Crystal & Symmetry & System & expt. & Method & Remark & Result \\
\hline
cubic ZrNH & No. 216 & - & - & GGA-PBEsol & without LO-TO splitting & maximum zone-center phonon frequency (no LO-TO splitting) 1140 cm^-1 \\
ZnAg & P4/nmm & - & - & HSEsol & doubtful: the k-mesh, or the interpolation on it, may be too coarse & density of states N(E) averaged over approximately EF ± 0.2 eV 0.217 states/eV per atom; avg. Fermi velocity vF 13.03 10⁵ m/s \\
RbAlSe2 & I4/mcm & - & - & optB88-vdW & - & direction-averaged hole mass mh (harmonic mean) 0.652 m_0 \\
zinc-blende CdSe & - & - & band gap = 1.7 eV (zincblende, 300 K) & LDA & - & calculated bandgap 0.27 eV \\
wurtzite Si₀.₅Ge₀.₅ & No. 186 & (0001) in-plane biaxial strain of +2.4% & - & M08-HX & doubtful & calculated minimum direct band gap 2.971 eV \\
SrCaAg2 & Fm-3m & - & - & PET-MAD-S 1.6 (machine-learned potential) & - & polycrystalline longitudinal sound velocity 3.383 km s⁻¹; vt (polycrystal) 1.733 km s⁻¹; Debye temperature (elastic) 192.3 K \\
cubic CuGaC₄N₄ & No. 215 & - & - & TASK & - & calculated bandgap 3.63 eV \\
tetragonal Sr₄ZnIn & No. 123 & - & - & r²SCAN & - & ρ(300 K) 44.0 micro-ohm cm \\
PbSiCSn & R3m & - & - & r²SCAN & - & ΔEf 0.64 eV/atom \\
tetragonal PbFe₂S₄ & No. 87 & - & - & GGA-PBEsol & - & ΔEf -0.41 eV/atom \\
rhombohedral Zn₃GaAlO₆ & No. 160 & - & - & MACE-MPA-0 (machine-learned potential) & - & isotropic shear modulus μ (Hill approximation) 50.07 GPa; VRH-averaged elastic modulus E 136.0 GPa; elastic stiffness constant C11 224.5 GPa; elastic stiffness constant C12 152.9 GPa; elastic stiffness constant C13 97.85 GPa; elastic stiffness constant C33 286.1 GPa \\
orthorhombic Li₂HgSiSe₂Te₂ & No. 42 & - & - & r²SCAN & - & ΔEf -0.68 eV/atom \\
orthorhombic MgCd₂S₂Se & No. 44 & - & - & r²SCAN & - & ΔEf -1.04 eV/atom \\
hexagonal CoGe & No. 191 & - & - & WC & - & density of states N(E) averaged over approximately EF ± 0.2 eV 0.440 states/eV per atom \\
monoclinic ordered Ba₀.₅Sr₀.₅CdF₄ & No. 8 & - & - & SevenNet-l3i5 (machine-learned potential) & doubtful: the cell and its end members may not have kept one structure & mixing energy relative to BaCdF₄ and SrCdF₄ in the Cmc21 structure 4.155 meV atom⁻¹ \\
Cs2PbCl2At2 & I4/mmm & +2% uniaxial strain along [110] & - & GGA-PBEsol & - & cell volume per atom 44.0 Å^3/atom \\
orthorhombic Ag₂ScF₅ & No. 71 & - & - & GGA-PBEsol & - & cell volume per atom 14.2 Å^3/atom \\
WN & Cm & - & - & revTPSS & - & density of states N(E) averaged over approximately EF ± 0.2 eV 0.125 states/eV per atom \\
tetragonal Cu₄AgAl₅ & No. 123 & - & - & r²SCAN & - & density of states N(E) averaged over approximately EF ± 0.2 eV 0.302 states/eV per atom \\
rhombohedral ordered GaP₀.₈Sb₀.₂ & No. 160 & under 1.5 GPa & - & r²SCAN & - & frequency of the lowest Γ-point optical mode (negative values denote imaginary frequencies) 42.89 cm^-1 \\
FeNi2ZnN & P4/mmm & - & - & GGA-PBEsol & doubtful: two programs disagree under PBEsol & density of states N(E) averaged over approximately EF ± 0.2 eV 0.754 states/eV per atom; spin polarization near EF 16.63 % \\
orthorhombic Al₅N₂P₂As & No. 44 & - & - & MACE-MPA-0 (machine-learned potential) & doubtful: it relaxed to a cell whose proportions differ from the given one's by over 8% & cell volume per atom 16.4 Å^3/atom \\
trigonal Ba₃Sb₂ & No. 164 & - & - & HSE & - & calculated minimum direct band gap 1.134 eV \\
tetragonal Ta₂CrRu & No. 123 & - & - & HSE & - & elastic stiffness constant C13 141.8 GPa; elastic stiffness constant C33 511.3 GPa; elastic stiffness constant C44 98.88 GPa; Poisson's ratio (Voigt–Reuss–Hill average) 0.291; polycrystalline longitudinal sound velocity 5.537 km s⁻¹; vt (polycrystal) 3.006 km s⁻¹ \\
monoclinic Ca₂SnI₆ & No. 12 & - & - & r²SCAN+rVV10 & without LO-TO splitting & maximum zone-center phonon frequency (no LO-TO splitting) 205 cm^-1 \\
cubic Cs₂AgRhCl₆ & No. 225 & - & - & HSE & - & calculated bandgap 2.32 eV \\
BaCdSn2Se4 & C2/m & - & - & PET-OMat-S (machine-learned potential) & - & bulk modulus B 24 GPa \\
Cd2HgZnS4 & P-4m2 & - & - & r²SCAN & - & effective mass of electrons 0.13 m_0 \\
rhombohedral HgInPTe & No. 160 & (101̄0) in-plane biaxial strain of +3% & - & PET-MAD-S 1.6 (machine-learned potential) & - & frequency of the lowest Γ-point optical mode (negative values denote imaginary frequencies) 34.17 cm^-1 \\
orthorhombic Ti₃Mn & No. 71 & - & - & HSE & - & cell volume per atom 15.1 Å^3/atom \\
tetragonal BiSbOS₂ & No. 129 & - & - & rSCAN & doubtful: it includes the strain energy of another functional's geometry & ΔEf -0.73 eV/atom \\
tetragonal ordered Mg₀.₂₅Zn₀.₇₅S & No. 115 & - & - & PET-OMAD-S (machine-learned potential) & - & ΔEf -0.97 eV/atom \\